compound; case; method; remark; change in enthalpy on reaction, ΔH, at 298 K [eV]
reaction 3 MoO2F2(g) + 4 CH3CH2OH(g) → Mo(s) + 2 MoOF3(g) + 8 CO(g) + 12 H2(g); -; CCSD(T) with measured sublimation enthalpies; -; 10.54
reaction Ru(acac)2(CO)2(g) + 6 (CH3)2NNH2(g) → Ru(s) + 6 CH3NCH2(g) + 6 HCN(g) + 6 CO(g) + 13 H2(g); acac: acetylacetonate; ωB97M(2) with measured sublimation enthalpies; the same calculation in ωB97M-V missed its lab check; 13.61
reaction of RhH(CO)₄(g) with 2 H₂O₂(g) to give Rh(s), 4 CO₂(g) and 5/2 H₂(g); -; ωB97M(2) with measured sublimation enthalpies; the same calculation in ωB97M-V missed its lab check; -7.62